Task: estimate the r²SCAN result for hexagonal SrPdSb (space group P-6m2, no. 187).
Answer: volume per atom 27.1 Å³/atom

Q: What does SevenNet-0 (machine-learned potential) give for La5Au (space group P4/mmm)?
A: The volume per atom is 34.2 Å³/atom.